DFT results

The recoil ejection of HfF from the surface of initially bare amorphous HfO$_{2}$, with O replaced by 2 F at 2.5 per nm² (kick along the outward surface normal applied to HfF as a unit, bridging ligands included, 3 Hf-O, 3 Hf-F and 1 F-Hf surface bonds, Hf 2.83 Å beneath the topmost atom, 1.19 nm² supercell, T = 0 K) was studied in r²SCAN (remark: a learned potential made the glass), where its mean length of its Hf-O bonds to the surface before the kick equals 1.99 Å, its mean length of its Hf-F bonds to the surface before the kick equals 2.31 Å, its pre-recoil F–Hf bond distance between the kicked species and the surface equals 2.21 Å, its Hf–F distance inside the group before the recoil kick equals 2.14 Å, its net Bader (AIM) charge on the group in the pre-recoil state equals 1.93 e and its Bader charge on the kicked Hf atom before the kick equals 2.68 e.